Calculated properties

1. NiAl (Pm-3m, no. 221), osmium diffusing by the vacancy mechanism, starting from Os on Al's site and a vacancy of Al, whose lowest pair has Os moved to Ni's site: r2SCAN meta-GGA Bader charge of Os (in the lowest state) -2.93 e, magnetic moment of Os (in the lowest state) 0 μB, relaxation volume (in the lowest state) -4.7 Å³, shortest Os-Al distance (in the lowest state) 2.48 Å, shortest Os-Ni distance (in the lowest state) 2.53 Å